First-principles data

| crystal | system | functional | remark | energy change on moving the solute from a substitutional site in bulk RhAl to the most stable segregation site [eV] |
|---|---|---|---|---|
| W→Rh substitution (W in place of Rh) at the Σ3 (111)[11̄0] symmetric tilt GB in CsCl-structure RhAl | 1 solute atom per 0.61 nm² | RPBE | not checked against measurements | -0.73 |